Simulation summary

- zinc blende InP (space group F-43m), substitutional Fe on the In site (Fe_In), ground-state structure at each charge state q: DD-r²SCAN relaxation volume (charge -1, Fermi level at the valence band top) -11.6 Å³, relaxation volume (charge -1, Fermi level at the conduction band bottom) -25.6 Å³, slope of the formation energy with tensile biaxial strain in the (001) plane (charge -1, Fermi level at the valence band top) 47 meV/%, slope of the formation energy with tensile strain under uniaxial stress along [110] (charge -1, Fermi level at the valence band top) 23 meV/%
- alpha-quartz GeO2 (space group P3121), Al on Ge's site next to a vacancy of O, in its lowest form at each charge: DD-r²SCAN (remark: not checked against measurements) relaxation volume (charge +1, Fermi level at the valence band top) -11.9 Å³, relaxation volume (charge +1, Fermi level at the conduction band bottom) -4.3 Å³, slope of the formation energy with tensile biaxial strain in the (001) plane (charge +1, Fermi level at the valence band top) 73 meV/%, slope of the formation energy with tensile strain under uniaxial stress along [100] (charge +1, Fermi level at the valence band top, minimum over orientations) -72 meV/%, slope of the formation energy with tensile strain under uniaxial stress along [100] (charge +1, Fermi level at the valence band top, maximum over orientations) 95 meV/%
- w-AlN, Ge–Zr complex (Ge_Al–Zr_Al), ground-state structure at each charge state q: hybrid DFT (HSE06) (remark: the pair may not be bound; not checked against measurements) relaxation volume (charge +2, Fermi level at the valence band top) 9.4 Å³, relaxation volume (charge +2, Fermi level at the conduction band bottom) 23.4 Å³, slope of the formation energy with tensile biaxial strain in the (001) plane (charge +2, Fermi level at the valence band top) -41 meV/%, slope of the formation energy with tensile strain under uniaxial stress along [100] (charge +2, Fermi level at the valence band top, minimum over orientations) -25 meV/%, slope of the formation energy with tensile strain under uniaxial stress along [100] (charge +2, Fermi level at the valence band top, maximum over orientations) -8 meV/%
- cubic Sc2O3, Al–N complex (Al_Sc–N_O), ground-state structure at each charge state q: DFT (r2SCAN) (remark: not checked against measurements) relaxation volume (charge +2, Fermi level at the valence band top) -0.5 Å³, relaxation volume (charge +2, Fermi level at the conduction band bottom) 2.1 Å³
- monoclinic HfO2 (space group P21/c), La–Li complex (La_Hf–Li_i), ground-state structure at each charge state q: DFT (r2SCAN) (remark: not checked against measurements) relaxation volume (charge 0) 18.7 Å³, slope of the formation energy with tensile biaxial strain in the (001) plane (charge 0) -288 meV/%, slope of the formation energy with tensile strain under uniaxial stress along [100] (charge 0) -124 meV/%
- alpha-Al2O3 (space group R-3c), Ge–Hf complex (Ge_Al–Hf_Al), ground-state structure at each charge state q: DFT (r2SCAN) (remark: not checked against measurements) relaxation volume (charge -2, Fermi level at the valence band top) 28.4 Å³, relaxation volume (charge -2, Fermi level at the conduction band bottom) 12.5 Å³, slope of the formation energy with tensile biaxial strain in the (001) plane (charge -2, Fermi level at the valence band top) -1144 meV/%, slope of the formation energy with tensile strain under uniaxial stress along [100] (charge -2, Fermi level at the valence band top) -403 meV/%
- baddeleyite (ZrO2), Ti–O complex (Ti_Zr–O_i), ground-state structure at each charge state q: hybrid DFT (HSE06) (remark: not checked against measurements) relaxation volume (charge +1, Fermi level at the valence band top) 1.4 Å³, relaxation volume (charge +1, Fermi level at the conduction band bottom) 0.9 Å³
- zinc-blende GaAs (space group F-43m), As on Ga's site next to Zn on Ga's site, in its lowest form at each charge: DFT (r2SCAN) relaxation volume (charge 0) 6.4 Å³, slope of the formation energy with tensile biaxial strain in the (001) plane (charge 0) -33 meV/%, slope of the formation energy with tensile strain under uniaxial stress along [110] (charge 0, minimum over orientations) -23 meV/%, slope of the formation energy with tensile strain under uniaxial stress along [110] (charge 0, maximum over orientations) -9 meV/%